Computed values

crystal & space group & theory & shear modulus μ [GPa] & modulus of elasticity [GPa] \\
\hline
Ga$_7$Li$_3$ & R-3m & r²SCAN & 11 & 31 \\